clean Si(001)-2×1, reaction SiH3CH3(g) → SiH2CH3* + H* (dissociative adsorption) at neighbouring atoms of two dimers in one row (bare Si and bare Si), 2.36 nm² cell; transition-state theory on HSE06-D3(BJ)//r²SCAN+rVV10 (remark: r2SCAN+rVV10 missed its lab check on barriers; a state with two lone dangling bonds may have a lower, spin-polarized form); log10 of the number of barrier crossings per second per free site from the gas at 1 Torr, 400 °C: 2.8; log10 of the number of barrier crossings per second per free site from the gas at 1 Torr, 600 °C: 2.6; log10 of the number of barrier crossings per second per free site from the gas at 1 Torr, 800 °C: 2.6; log10 of the number of barrier crossings per second per free site from the gas at 1 Torr, 1000 °C: 2.6; log₁₀ of the first-order rate constant for reaction from the adsorbed state, in s⁻¹, at 400 °C: 8.4; log₁₀ of the first-order rate constant for reaction from the adsorbed state, in s⁻¹, at 600 °C: 9.3